Simulation summary

Crystal & Space group & Case & Method & Remark & Result \\
\hline
amorphous In-Ga-Zn oxide (In:Ga:Zn = 2:3:1) & - & O atom (neighbours Ga at 1.82 Å (which has 3 O), Zn at 2.00 Å (4 O), In at 2.11 Å (5 O); 2.86 Å from the defect) at an O vacancy holding one H (charge 0; as H on metal; the missing O was bonded to 1 In, 2 Ga and 1 Zn; nearest metals Ga at 1.9 Å, Zn at 2.1 Å, Ga at 2.5 Å, In at 2.7 Å and Ga at 3.3 Å) & HSE06 on r2SCAN geometries & not checked against measurements; a learned potential made the glass; it may ionize in a larger cell; this form is never the stable one in HSE06 & one-third of the trace of the ¹⁷O hyperfine tensor -56.7 MHz; smallest-magnitude principal component of the oxygen-17 hyperfine interaction -48.6 MHz; oxygen-17 principal hyperfine parameter A of intermediate magnitude -49.4 MHz; principal value of A(¹⁷O) with the largest magnitude -72.0 MHz \\
amorphous Ga2O3 & - & Ga atom (bonded to 5 O at 1.88 to 1.97 Å), defect-free, quenched sample 7 & DFT-r2SCAN & such values missed their lab check; a learned potential made the glass & ⁷¹Ga quadrupolar coupling constant C_Q 13.3 MHz; EFG tensor asymmetry 0.10 \\
an extra La atom in amorphous ZrO2 & - & charge +3, mean over cells & HSE06 on r2SCAN geometries & not checked against measurements; a learned potential made the glass; a lower path may be missing & Em for migration 10 Å away from the lowest-energy site 6.12 eV \\
Zn on the Si site near the a-SiO2/a-InGaZnO4 heterointerface (interface model 2) & - & 0.9 Å into the amorphous SiO2 from interface 2, at a site bonded to 4 O & DFT-HSE06 & one site in one model; shallow levels aren't counted; includes a wider rearrangement of the stack & lowest-formation-energy charge state with the Fermi level at the valence band edge of amorphous InGaZnO4 -1 e; stable charge state at the CBM of amorphous InGaZnO4 -2 e \\
GaN (hexagonal, P63mc) with 2.78% As occupancy on the N site (1.2×10²¹ cm⁻³) & - & periodic array of neutral dopants, at the undoped r2SCAN lattice, no spin-orbit coupling & DFT-r2SCAN & not checked against measurements & doping-induced conduction band edge shift (aligned at the host cores) 0.063 eV; unfolded spectral weight of the conduction band minimum 95 %; atom-projected weight of As at the conduction band edge EC 0.9 % \\
Si3H8 adsorbed on Si-terminated Mo3Si(110) precovered with 7.4 Br per nm² & - & 1.35 nm² cell & rev-vdW-DF2 & it may split as it lands & maximum Si–H bond distance in the adsorbate 1.50 Å; intramolecular Si–Si bond length of the adsorbed species 2.35 Å \\
the aqueous cleavage of the Y-O bond of YF2(H2O)-OY(OH)2(H2O) (a cluster model of Y2O3) by H2O2 (keeping its O-O bond) & - & 3 further explicit waters, etchant at 1 mol/L, a path on which the metal first binds the new group & B3LYP-D4/C-PCM & this method missed its lab check; the metal has fewer neighbors than in many solids, so may react far more easily than its film; the metal may hold too few waters; ωB97M-V's barriers on metals are below measured ones; forms with a further bridge, which can be much lower, were left out & Gibbs free energy rise ΔG (25 °C, between the two barrier-defining points of ωB97M-V) 39.1 kJ mol⁻¹ \\
SiH2Cl2 adsorbed on Cu(100), with half a layer of Cl in fourfold hollows (c(2×2)) & - & coverage 0.99 per nm², intact & r2SCAN+rVV10 & - & distortion energy of the surface on adsorption 0.00 eV; adsorbate contribution to the deformation energy 0.00 eV; interaction energy of the deformed adsorbate and surface -0.32 eV; nonlocal dispersion contribution to the adsorption energy -0.24 eV; zero-point energy change upon adsorption (ΔZPE) 0.01 eV; maximum harmonic frequency of the adsorbate 2277 cm-1 \\
extra O atom at an interstitial site near the amorphous Al2O3/amorphous SiO2 interface & - & 4.7 Å into the amorphous Al2O3 from interface 1, bonded to 2 Al + 1 O at charge +1, bonded to 3 Al at charge -2 & DFT-HSE06 & one site in one model; shallow levels aren't counted; includes a wider rearrangement of the stack; the defect moves or rebonds away from this site; its depth differs with its charge & lowest-formation-energy charge state with the Fermi level at the valence band edge of amorphous Al2O3 1 e; stable charge state at the CBM of amorphous Al2O3 -2 e \\
(101) surface of α-cristobalite SiO2 with 4.9 Q³ silanols per nm² & - & reaction O-Ge(OEt)3* + H2O → O-Ge(OH)(OEt)2* + EtOH (co-reactant's ligand exchange; following O-H* + Ge(OEt)4 → O-Ge(OEt)3* + EtOH; the grafted Ge is bonded to one O of the surface), 1.63 nm² cell & r2SCAN+rVV10 & - & ΔE_ZPE for the forward barrier from the adsorbed state -0.11 eV; vibrational zero-point contribution to the saddle-point energy relative to the reactants at infinite separation 0.02 eV; zero-point correction to the adsorption energy of the unreacted molecule 0.12 eV; ZPE contribution to ΔE_rxn (separated products relative to separated reactants) 0.06 eV \\
w-aluminum nitride & - & Y-for-Al substitution next to a vacant N site, in its lowest form at each charge & DFT-r2SCAN & the spin is unsure; not checked against measurements & ε(0/−) − Ev 3.78 eV; rate of change with pressure of ET − EV for the (0/-1) level 10 meV/GPa; pressure coefficient of the (0/-1) transition level relative to the conduction band, as depth below the CBM 32 meV/GPa \\
wurtzite gallium nitride & P63mc & F-for-N substitution next to a Mn-for-Ga substitution, charge +2, spin 2, about Cs symmetry, nucleus: Ga with 4 N at 1.93 to 1.97 Å, 3.02 Å from the atom with the most spin, mean of 2 alike & DD-PBE0 on HSE06 geometries & - & ⁶⁹Ga quadrupole coupling constant 9.70 MHz; Voronoi spin population of the atom 0.011 electrons \\
CHC(ads) → CH(ads) + C(ads) on mixed-terminated (Al/Ru) RuAl(110) & - & - & harmonic transition-state theory on optB88-vdW//rev-vdW-DF2 & the same calculation in rev-vdW-DF2 missed its lab check on barriers & log10 of the forward rate constant in s⁻¹ at 200 °C 0.7; log10 of the forward rate constant in s⁻¹ at 300 °C 2.8; log10 of the forward rate constant in s⁻¹ at 400 °C 4.4; log10 kb (s⁻¹ per site, unit coverages) at 300 °C -1.4 \\
a-Ru60Al15C25 & - & melt-quenched, atoms at rest & r2SCAN + Kubo-Greenwood on PBEsol geometries & this method missed its lab check on glasses; some light atoms bonded to each other; not fully relaxed; a learned potential made the glass & residual resistivity ρ0 174 μΩ·cm \\
surface-hydroxylated m-ZrO2(-111) (4.5 OH_br/nm²) & - & surface Zr atom (bonded to 6 O; 1.9 Å below the adsorbate-free surface's top heavy atom) beside reacted Ta(NMe2)5 (turned into C10H31N5Ta (with H from the slab, on O)), coverage 0.75 per nm² & r2SCAN ΔSCF on r2SCAN+rVV10 geometries & its lab check passed, but had no case like this; its calibration, in a metal, may not carry over; other products may be lower; less sure for a transition metal in a compound & Zr 3d5/2 binding energy (referenced to the vacuum level of the adsorbate-free surface, calibrated to one measured line) 186.11 eV \\
ZnF2(101) & - & reaction Zn(hfac)2* → Zn vacancy + Zn(hfac)2(g) at a top Zn atom (originally bonded to 5 F), 1.32 nm² cell & r2SCAN+rVV10 & not checked against measurements; a state may be metastable; a structure isn't fully relaxed & desorption energy of the volatile etch product 3.46 eV \\
the reaction H2O* → OH* + H* on Ir(211) precovered with 14.6 F per nm² & - & 1.09 nm² cell & rev-vdW-DF2 & the layer has a lower arrangement that the search missed; the barrier may be too high, as the path starts above the reactants' lowest state; the layer rearranges into a higher form than its reference, and a lower one may exist & r(O···H) of the scissile bond in the transition structure 1.61 Å; imaginary frequency of the transition state (magnitude, rigid slab) 718 cm-1; Bader charge on the adsorbate in the transition state (net) -0.10 e; ΔE_ZPE‡ for the forward reaction -0.19 eV \\
Rh & Fm-3m & solute W on the (111) surface, unreconstructed, with the B step (close-packed, with a triangular microfacet), on the vicinal (332) surface with terraces 12.3 Å wide, one W per 8.0 Å of step, with W in place of a step-edge Rh atom & LDA on rescaled PBEsol geometries & - & W site moment, m(W) 0.0 Bohr magnetons \\
non-crystalline In-Zn oxide of metal composition In:Zn = 1:1 & - & O atom (bonded to 3 In; 1.62 Å from the defect) at interstitial H (charge -1; as a hydroxyl; nearest metals In at 2.5 Å, In at 2.7 Å, In at 2.8 Å, In at 2.8 Å and In at 3.1 Å) & HSE06 on r2SCAN geometries & such values missed their lab check; a learned potential made the glass; it may ionize in a larger cell; metals trap two of the electrons, and in HSE06 such forms are almost never as stable as charge +1 & ¹⁷O quadrupolar coupling constant C_Q 3.76 MHz \\
the reaction HCOOH* → COOH* + H* on Mo(321) precovered with 1.8 acac per nm² & - & 1.67 nm² cell, acac: acetylacetonate & harmonic transition-state theory on r2SCAN+rVV10//rev-vdW-DF2 & the same calculation in rev-vdW-DF2 missed its lab check on clean surfaces' barriers; the layer has a lower arrangement that the search missed; any barrier to entering the layer is left out & decadic logarithm of the reactive sticking coefficient at 300 °C in the absence of blocking by the layer 0.0 \\
amorphous InGaZnO4 of low density (5.24 g/cm³) & - & Zn atom (bonded to 3 O; to 4 O without the defect; 3.61 Å from the defect) at interstitial H (charge -1; as a hydroxyl; nearest metals Zn at 2.6 Å, In at 2.7 Å, Ga at 3.4 Å, Ga at 3.5 Å and Zn at 3.6 Å) & HSE06 on r2SCAN geometries & such values missed their lab check; a learned potential made the glass; metals trap two of the electrons, and in HSE06 such forms are almost never as stable as charge +1; includes a lasting rearrangement of the glass & ⁶⁷Zn NQCC (C_Q) 53.4 MHz \\
non-crystalline Ga-Zn oxide of metal composition Ga:Zn = 1:1 & - & O atom (bonded to 2 Ga and 1 Zn; 3.51 Å from the defect) at an O vacancy with one H 2.8 Å away (charge -1; as H on metal; the missing O was bonded to 2 Ga and 1 Zn; the metals nearest to the vacant site are Ga at 1.5 Å, Zn at 1.9 Å, Ga at 2.1 Å, Zn at 3.3 Å and Ga at 3.4 Å) & DFT-r2SCAN & such values missed their lab check; a learned potential made the glass; metals trap two of the electrons & ¹⁷O quadrupolar coupling constant C_Q 5.09 MHz; EFG tensor asymmetry 0.76 \\
reaction CH3CH2I* → C2H5* + I* on Ru(0001) precovered with 0.6 p-cymene per nm² & - & 1.59 nm² cell, cymene: p-cymene & optB88-vdW//rev-vdW-DF2 & the same calculation in rev-vdW-DF2 missed its lab check on clean surfaces' barriers & activation energy (Ea) relative to the adsorbed reactant state 0.43 eV; reverse barrier height, Eb,rev, from products at infinite separation on the surface 1.84 eV \\
InAlP2:Te (space group P-4m2) with Te substituting 3.12% of P, [Te_P] = 6.8×10²⁰ cm⁻³ & - & ordered alloy, periodic array of neutral dopants, at the undoped r2SCAN lattice, no spin-orbit coupling & LAK on r2SCAN geometries & not checked against measurements & carrier group velocity at the Fermi surface divided by that of the pristine host band, corrected for the array's zone folding 1; unfolded-band spectral weight at kF 91 %; Te character of the band at the Fermi surface 2.4 %; site-projected band weight at the Fermi surface (replaced atom, before doping) 1.2 % \\